reaction SiH₄* + I* → SiH₃* + HI* on Si-terminated TaSi₂(101̄2) by harmonic transition-state theory on rev-vdW-DF2 (remark: this method missed its lab check on barriers; the barrier may be far too high, as the path may not begin at the reactant's lowest pose) => lg(k_rev/s⁻¹) at 300 °C, site-normalised, unit coverages 10.2
reaction Si2* → 2 Si* on Si-terminated tetragonal MoSi2(112) by harmonic transition-state theory on RPBE//rev-vdW-DF2 (remark: the saddle has no imaginary mode on a rigid slab; the surface itself rearranges) => lg(k_rev/s⁻¹) at 300 °C, site-normalised, unit coverages 10.7
the reaction cyclo[CH(SiI3)CHCHCHCH]* → cyclo[CH(SiI2)CHCHCHCH]* + I* on Si-terminated NbSi2(10-12) by harmonic transition-state theory on r²SCAN+rVV10//rev-vdW-DF2 (remark: the same calculation in rev-vdW-DF2 missed its lab check on barriers; a bond is so stretched that an adsorbate may be little more than its pieces; the surface itself rearranges; the barrier may be too low, as DFT didn't follow the whole path) => lg(k_rev/s⁻¹) at 300 °C, site-normalised, unit coverages -8.8
loss of one H atom from adsorbed NH₃ to the Mo(110) surface, leaving NH₂* and H*, at a chlorine precoverage of 8.9 atoms per nm², lateral cell area: 1.12 nm² by harmonic transition-state theory on RPBE//rev-vdW-DF2 (remark: the layer rearranges into a higher form than its reference, and a lower one may exist; the barrier may be too high, as the path starts above the reactants' lowest state) => lg(k_rev/s⁻¹) at 300 °C, site-normalised, unit coverages 3.0
TiSi₂(131) surface step SiBrCl₃(ad) → SiCl₃(ad) + Br(ad) (Strukturbericht C54, Si/Ti-terminated, cell edges a < b < c) by harmonic transition-state theory on RPBE//rev-vdW-DF2 (remark: no saddle was found on the path) => lg(k_rev/s⁻¹) at 300 °C, site-normalised, unit coverages -6.7, log10 of the reactive sticking coefficient at 300 °C -4.8
elementary step RuHCl(CO)₃* + H* → RuCl(CO)₃* + H₂* on Ru(0001) by harmonic transition-state theory on RPBE//rev-vdW-DF2 (remark: only an estimate, as no saddle converged) => lg(k_rev/s⁻¹) at 300 °C, site-normalised, unit coverages 9.0
formation of Al(N(CH₃)₂)3Cl* and CoCl* from Al(N(CH₃)₂)3* and CoCl₂* on the Al/Co termination of CoAl(110) by harmonic transition-state theory on r²SCAN+rVV10//rev-vdW-DF2 (remark: the same calculation in rev-vdW-DF2 missed its lab check on barriers; the energy of spin polarization is rev-vdW-DF2's; the program warned about an electronic state; may be too high, as its change with spin is borrowed; the barrier may be far too high, as the path may not begin at the reactant's lowest pose; the slab's lower magnetic state isn't used) => lg(k_rev/s⁻¹) at 300 °C, site-normalised, unit coverages 2.6
formation of Al(CH3CH(CH2)CH3)2* and (Cp)* from Al(CH3CH(CH2)CH3)2(Cp)* on NiAl(110) terminated by both Al and Ni atoms by harmonic transition-state theory on RPBE//rev-vdW-DF2 (remark: no saddle, as the path falls straight to the products) => lg(k_rev/s⁻¹) at 300 °C, site-normalised, unit coverages 7.6, log10 of the reactive sticking coefficient at 300 °C -14.2
reaction Al(CH3CH(CH2)CH3)3F* + TiF3* → Al(CH3CH(CH2)CH3)2F* + Ti(CH3CH(CH2)CH3)F3* on Al-terminated γ-TiAl(110) by harmonic transition-state theory on RPBE//rev-vdW-DF2 => lg(k_rev/s⁻¹) at 300 °C, site-normalised, unit coverages 3.0
SiCl₃F* ⟶ SiCl₂F* + Cl* at the Ni-terminated (100) facet of δ-phase Ni₂Si (lattice constants b < a < c) by harmonic transition-state theory on RPBE//rev-vdW-DF2 => lg(k_rev/s⁻¹) at 300 °C, site-normalised, unit coverages 0.1, log10 of the reactive sticking coefficient at 300 °C -9.4
elementary step NH₃* + F* → NH₂* + HF* on Rh(111) by harmonic transition-state theory on optB88-vdW//rev-vdW-DF2 (remark: the same calculation in rev-vdW-DF2 missed its lab check on barriers) => lg(k_rev/s⁻¹) at 300 °C, site-normalised, unit coverages 8.8
reaction TaI* + H* → Ta* + HI* on Al-terminated Al₃Ta(110) by harmonic transition-state theory on rev-vdW-DF2 (remark: this method missed its lab check on barriers) => lg(k_rev/s⁻¹) at 300 °C, site-normalised, unit coverages 12.7